According to LDA, VMoGe4 [Cmmm] (remark: doubtful: it includes the strain energy of another functional's geometry) has an E_mix (ref. MoGe₂ and VGe₂, both I4/mmm) of 0.067 meV per atom.